Task: estimate the r2SCAN meta-GGA result for Sm3SbO7 (Cmcm).
Answer: shear modulus μ 89 GPa and Young's modulus 226 GPa

Q: What does r2SCAN+D4 give for Sc4Se3SCl4 (Pm)?
A: The shear modulus μ is 14 GPa and the Young's modulus is 35 GPa.

Q: What does r2SCAN meta-GGA give for Ti2Cr2AlC3 MAX phase?
A: The shear modulus μ is 142 GPa and the Young's modulus is 339 GPa.

Q: What does r2SCAN meta-GGA give for Ba2Sr4C9 (C2/m)?
A: The shear modulus μ is 21 GPa and the Young's modulus is 57 GPa.

Task: estimate the r2SCAN meta-GGA result for WSi2O7 (P4212).
Answer: shear modulus μ 45 GPa and Young's modulus 114 GPa

Task: estimate the r2SCAN+rVV10 result for Rb3BaGd2Lu2O7N (Cm).
Answer: shear modulus μ 57 GPa and Young's modulus 144 GPa

Task: estimate the r2SCAN meta-GGA result for TiVO3 (R-3).
Answer: shear modulus μ 90 GPa and Young's modulus 236 GPa

Q: What does r2SCAN+rVV10 give for Ho3Er3Ta4B20 (Cmmm)?
A: The shear modulus μ is 223 GPa and the Young's modulus is 506 GPa.

Q: What does r2SCAN+U give for MgV3O7 (Pnma)?
A: The shear modulus μ is 40 GPa and the Young's modulus is 104 GPa.

Task: estimate the r2SCAN meta-GGA result for Zr16O7N17 (P1).
Answer: shear modulus μ 96 GPa and Young's modulus 251 GPa

Q: What does r2SCAN+rVV10 give for Ac2MgSiN4 (P3121)?
A: The shear modulus μ is 75 GPa and the Young's modulus is 191 GPa.

Task: estimate the r2SCAN meta-GGA result for Cu3Al10Se17 (C2).
Answer: shear modulus μ 23 GPa and Young's modulus 60 GPa

Task: estimate the r2SCAN+U+rVV10 result for MnO(SO4) (C2/c).
Answer: shear modulus μ 56 GPa and Young's modulus 142 GPa

Q: What does r2SCAN meta-GGA give for Co8IrPt23 (P4/mmm)?
A: The shear modulus μ is 96 GPa and the Young's modulus is 255 GPa.

Task: estimate the r2SCAN+D4 result for Te6S3O20 (Pm).
Answer: shear modulus μ 18 GPa and Young's modulus 45 GPa

Q: What does r2SCAN meta-GGA give for LaTiN2 (Pmmn)?
A: The shear modulus μ is 86 GPa and the Young's modulus is 221 GPa.